Computed values

A (11-20) film of PdAgSn2 (about 10 Å thick) was studied in PBEsol, where its lattice constant a equals 5.589 Å, its lattice constant b equals 7.215 Å, its mean distance to the nearest neighbour equals 2.703 Å and its height between the outermost atoms equals 8.322 Å.